[DFT-r2SCAN] Ga10 Pd1 Sr2 [I4/mmm, #139]: ε_2 at 0.5 eV excluding the intraband (Drude) term = 58, ε_2 at 0.75 eV excluding the intraband (Drude) term = 46, ε_2 at 1 eV excluding the intraband (Drude) term = 36, ε_2 at 1.25 eV excluding the intraband (Drude) term = 27, ε_2 at 1.5 eV excluding the intraband (Drude) term = 19, ε_2 at 2 eV excluding the intraband (Drude) term = 22
[DFT-r2SCAN] C1 Hf1 Ta1 [Pnma, #62]: unscreened free-carrier plasma energy ħω_p = 3.85 eV, minimum unscreened plasma energy over polarizations = 2.91 eV, lowest plasmon energy ħω_pl = 21.36 eV, solar absorptance α_s (opaque) = 49 %, visible transmittance T_vis at a film thickness of 10 nm = 27 %, hyperbolic bandwidth = 0.00 eV
[DFT-r2SCAN] CsCdInF6 [Imma]: effective hole mass parallel to a = 1.0 m_e, hole effective mass along the c axis = 4.3 m_e, hole eff. mass (b direction) = 6.1 m_e
[r²SCAN+U] B1 H1 O9 P2 Rb1 V1 [P21/c, #14]: electron DOS mass m_de = 7.8 m_e, effective density of states at the conduction band edge at 300 K = 5.5e+20 cm⁻³, energy offset of the next same-spin conduction band = 0.00 eV, separation between E_c↑ and E_c↓ = 1.29 eV, hole effective mass = 19 m_e, hole DOS effective mass = 7.1 m_e
[DFT-r2SCAN] Ba2 Ga2 Sn2 Sr1 [Immm, #71]: DOS(E_F) (with SOC) = 0.29 per eV per atom
[DFT-r2SCAN] Ag5 As1 [Amm2, #38] (remark: metallic, and in good metals electrons carry most of the heat): ratio of bulk modulus to shear modulus = 5.01, v_l = 3.58 km/s, v_t = 1.42 km/s, mean sound velocity v_m = 1.61 km/s, T_D = 184 K, minimum lattice thermal conductivity = 0.53 W/(m·K)
[DFT-r2SCAN] Ca1 In7 Pd2 [I4/mmm, #139]: ε_2 at 3 eV excluding the intraband (Drude) term = 8.7, ε_2 at 5 eV excluding the intraband (Drude) term = 4.8
[DFT-r2SCAN] B1 Ge1 Nb4 [P4/mcc, #124]: 4d orbital population per Nb atom (occupied states) = 4.2, mean energy of the filled niobium 4d states measured from the Fermi level = -2.27 eV, 4s orbital population per Ge atom (occupied states) = 1.2, mean energy of the filled germanium 4s states measured from the Fermi level = -9.63 eV, 4p orbital population per Ge atom (occupied states) = 2.8, mean energy of the filled germanium 4p states measured from the Fermi level = -3.84 eV